* glassy 41.9Al$_{2}$O$_{3}$·52.9SiO$_{2}$·5.1P$_{2}$O$_{5}$: r2SCAN+rVV10 (remark: a learned potential made the glass; this method failed its lab check; its conductivities tend to be low) Allen-Feldman thermal conductivity at 600 K 1.21 W/mK